Compound & Symmetry & Case & Theory & Result \\
\hline
rhombohedral IrRuSi4 & R-3m, No. 166 & - & MACE-MPA-0 (machine-learned potential) & C11 214.8 GPa; C12 167.6 GPa; C13 154.4 GPa; C33 214.4 GPa; C44 6.98 GPa \\
cubic sodium oxide & Pn-3m, No. 224 & - & DFT-r2SCAN & harmonic average of the effective mass of holes over crystal directions 1.109 m0 \\
monoclinic NiTiZr2Si4 & Pm, No. 6 & -3% biaxial strain in the (100) plane & DFT (LDA) & mean density of states in a window of roughly ±0.2 eV centred on E_F 0.529 states/eV per atom \\
orthorhombic AlGaTi2 & Cmmm, No. 65 & +1.5% uniaxial strain along [010] & DFT-PBEsol & mean density of states in a window of roughly ±0.2 eV centred on E_F 0.850 states/eV per atom; average v_F 3.215 10⁵ m/s; strain energy per atom 1.304 meV/atom; uniaxial normal stress (compression negative) 1.836 GPa \\